formula & system & theory & remark & reactive adsorption energy relative to the gas-phase molecule (negative = exothermic) [eV] \\
\hline
BF3/amorphous SiO2 adsorption system, dried surface with strained, exposed silicon and 1.4 free OH per nm² & coverage 0.69 per nm², reacted: split into BF2 (on O) and F (on Si), 1 B-F bond opened & ωB97M-V//r2SCAN+rVV10 & the same calculation in r2SCAN+rVV10 missed its lab check; one small patch, and a learned potential made the glass; the surface is metastable, as it has a lower form; other products may be lower & -3.29 \\
SF6 adsorption on Si(100)-2×1 with a single H on each atom of every dimer & coverage 0.85 per nm², reacted: split into SF4 (unbound) and 2 × F (on Si), 2 S-F bonds opened & RPBE-D3//r2SCAN+rVV10 & not checked against measurements; other products may be lower & -3.94 \\
H2O on clean monoclinic HfO2(-111) & coverage 0.76 per nm², reacted: split into OH (on Hf) and H (on O), 1 O-H bond opened & rev-vdW-DF2//r2SCAN+rVV10 & other products may be lower & -1.45 \\